Computed values

HISS+SOC run on BeTe (space group P42/mnm) finished: theoretical minimum vertical band gap = 2.863 eV; vs experiment: BeTe (F-43m): smallest direct gap 4.1 eV (298 K)
r2SCAN+SOC run on Ti3Ir2NiGa2Al (space group Amm2, orthorhombic) finished: density of states within about 0.2 eV of the Fermi energy = 0.252 states/eV per atom
vdW-DF2 run on Ir4NiSi2 (space group R-3m, rhombohedral), biaxially strained by +1.5% in the (0001) plane finished: theoretical band gap Eg = 0.0 eV
r2SCAN run on LaBiAl2O6 (space group Imm2, orthorhombic), under uniaxial strain of +3% in the [100] direction, other dimensions fixed finished: softest optical mode frequency at q = 0 (negative if unstable) = 37.49 cm^-1
LDA run on TlVF6 (space group R-3m, rhombohedral) finished: C13 = 14.13 GPa, C33 = 72.20 GPa, C44 = 3.63 GPa, ν (Hill average) = 0.356, longitudinal wave speed cL in a polycrystal = 3.074 km s⁻¹, transverse elastic wave velocity in the polycrystal = 1.452 km s⁻¹
PBEsol run on CsScGeBr6 (space group P312, trigonal) finished: C33 = 14.37 GPa, C44 = 5.19 GPa, ν (Hill average) = 0.345, longitudinal wave speed cL in a polycrystal = 2.363 km s⁻¹, transverse elastic wave velocity in the polycrystal = 1.149 km s⁻¹, ΘD (elastic) = 114.4 K
HSE12s+SOC run on PtAgCu2 (space group P4mm, tetragonal), at the lattice parameters of NiAgCu2 finished: theoretical band gap Eg = 0.0 eV
PBEsol run on Ir4Ga3Si (space group P4/mmm, tetragonal) finished: C33 = 316.1 GPa, C44 = 14.77 GPa, ν (Hill average) = 0.408